Computed values

* reidite (ZrSiO4) (I41/a), +0.8% biaxial strain in the (001) plane: DFT (PBEsol) energy relative to the unstrained cell 1.886 meV/atom, mean in-plane stress, positive in tension 3.827 GPa
* AlBN2 (Pmn21), -1.5% biaxial strain in the (001) plane: PET-MAD-S 1.6+D3(BJ) (machine-learned potential) energy relative to the unstrained cell 6.914 meV/atom, mean in-plane stress, positive in tension -9.528 GPa
* 2H-copper(I) aluminate (P63/mmc, no. 194), +1% (11-20) biaxial strain: DFT (PBEsol) energy relative to the unstrained cell 2.563 meV/atom, mean in-plane stress, positive in tension 4.657 GPa
* rhombohedral potassium metaniobate, +1% (0001) biaxial strain: LAK energy relative to the unstrained cell 1.872 meV/atom, mean in-plane stress, positive in tension 2.579 GPa
* SnGeSi (P3m1), +1% biaxial strain in the (0001) plane: GFN1-xTB (tight binding) energy relative to the unstrained cell 1.704 meV/atom, mean in-plane stress, positive in tension 1.090 GPa
* Te2Se (P63mc), +3% uniaxial strain along [1-100]: r2SCAN+D3(BJ) energy relative to the unstrained cell 4.568 meV/atom, uniaxial stress, positive in tension 1.589 GPa
* Al6As5Sb (P3m1, no. 156), biaxially strained by +3% in the (0001) plane, cell otherwise fixed: GFN1-xTB (tight binding) energy relative to the unstrained cell 17.56 meV/atom, mean in-plane stress, positive in tension 3.860 GPa
* RbBrF2 (R-3m, no. 166), -2.25% (0001) biaxial strain: DFT (PBEsol) energy relative to the unstrained cell 1.538 meV/atom, mean in-plane stress, positive in tension -0.411 GPa
* NaH2N (P-421m, no. 113), -1% (001) biaxial strain: PBEsol+D3(BJ) energy relative to the unstrained cell 0.384 meV/atom, mean in-plane stress, positive in tension -0.695 GPa
* Ag2TeI4 (I4/m, no. 87), +0.8% (100) biaxial strain: GFN1-xTB (tight binding) energy relative to the unstrained cell 0.453 meV/atom, mean in-plane stress, positive in tension 0.245 GPa
* Al3NAs2 (I-4m2, no. 119), +0.75% [110] uniaxial strain: DFT (PBEsol) energy relative to the unstrained cell 0.355 meV/atom, uniaxial stress, positive in tension 0.876 GPa
* ordered Mg0.25Zn0.75S (P-43m, no. 215), -1.5% (001) biaxial strain: DFT (r2SCAN) energy relative to the unstrained cell 2.640 meV/atom, mean in-plane stress, positive in tension -1.326 GPa
* InSbS3 (Cmc21, no. 36), ε = +2.4% along [010], all other strain components zero: PET-OMat-S+D3(BJ) (machine-learned potential) energy relative to the unstrained cell 1.623 meV/atom, uniaxial stress, positive in tension 0.833 GPa
* MgCuO2 (Cmme, no. 67), -1.5% [010] uniaxial strain: SevenNet-0 (machine-learned potential) energy relative to the unstrained cell 1.310 meV/atom, uniaxial stress, positive in tension -2.956 GPa
* K4ZnSb2 (R-3m, no. 166), biaxially strained by +2% in the (10-10) plane, cell otherwise fixed: DFT (r2SCAN) energy relative to the unstrained cell 3.649 meV/atom, mean in-plane stress, positive in tension 0.651 GPa
* CaMg5P4 (P-3m1), +0.8% biaxial strain in the (0001) plane: DFT (r2SCAN) energy relative to the unstrained cell 1.261 meV/atom, mean in-plane stress, positive in tension 1.216 GPa